Simulation summary

Compound, Symmetry, Case, Method, Remark, Result
paraguanajuatite (Bi2Se3), -, "2D form, 2 layers", HSE06@PBE, -, IP 5.9 eV
Hf3CN2, P-3m1, "P substituting for C, 1 in 4", BLYP, doubtful: it includes the strain energy of another functional's geometry, ΔE_sub 2.2 eV
ScGe2SbTe5, P3m1, "neutral antisite scandium on the antimony sublattice, 36-atom cell, from the pure elements", MACE-MPA-0 (machine-learned potential), doubtful: it includes the strain energy of another functional's geometry, formation enthalpy -2.3 eV
AuNiPdSn, P3m1, "(11-20) surface, 8.0 Å film", PBEsol, -, workfunction 4.7 eV
Ta3SbO10, Pm, "nitrogen at the oxygen position (site 1 of 10), 5% N", PBE, doubtful, highest spin magnetic moment among all atomic sites 0.613 μ_B
GeSi2N4, Fd-3m, -, PBEsol, -, calculated VBM–CBM gap 3.2 eV
InGaSeTe, P3m1, -, PBE+D3(BJ), -, calculated VBM–CBM gap 0.2 eV
Ge2SbGaTe5, P3m1, "neutral tellurium vacancy defect (next to 6 Ge), 36-atom cell, from the pure elements", LDA, doubtful: it includes the strain energy of another functional's geometry, formation enthalpy 1.6 eV
LiTi2O4, I41/amd, -, LDA, -, mean density of states in a window of roughly ±0.4 eV centred on EF 0.358 states/eV per atom
AlIn3Ga2Se4S2, Cm, -, PBE+D3(BJ), -, average volume per atom 26 A^3/atom
YSc2N3, I4/mmm, -, PBEsol, doubtful, elastic tensor component C44 144.4 GPa; ν (Hill average) 0.198; longitudinal wave velocity of the polycrystalline aggregate 8.781 km s⁻¹; transverse acoustic velocity vT in polycrystalline form 5.386 km s⁻¹; Debye temperature from elastic wave velocities 766.8 K
(100)-oriented NaCuSe surface, P4/nmm, 8.1 Å film, PBE+D4, -, calculated Eg (direct) 0.235 eV